Simulation summary

HfRu2MoO8 (space group P2/m) was studied in DFT (PBEsol), where its volume equals 11.1 Å^3/atom.
Within vdW-DF-C09, PdCuCoSn (space group P3m1) (remark: doubtful) is found to have a N(E) within ~0.2 eV of EF of 0.662 states/eV per atom.
Within PBE+D3(BJ), WMoS₄ (space group P6̄m2) (+2.25% (0001) biaxial strain, out-of-plane dimension fixed) is found to have a strain energy of 15.53 meV per atom and a mean in-plane stress σ∥ (positive = tensile) of 6.085 GPa.
MoSn₂S₆ (space group C2/m) (+2% [100] uniaxial strain, lateral dimensions fixed) was studied in r2SCAN+rVV10, where its magnetization M equals 0.17 μ_B/atom.
Within PET-OMAD-S (machine-learned potential), ZnSiN₂ (space group P3m1) (-1.6% uniaxial deformation along [11̄00]) is found to have a frequency of the lowest Γ-point optical mode (negative values denote imaginary frequencies) of 165.4 cm^-1.
Mo3ReS5Se3 (space group P3m1) (+1.6% biaxial strain in the (0001) plane) was studied in LAK, where its magnetization M equals 0.08 μ_B/atom.
LaYO₃ (space group P3m1) was studied in revPBE, where its ΔHf equals -3.27 eV/atom.
Within HSE06 hybrid DFT, Sr4HgCdGe2 (space group R-3m) (at 4 GPa) is found to have a computed bandgap of 0.00 eV.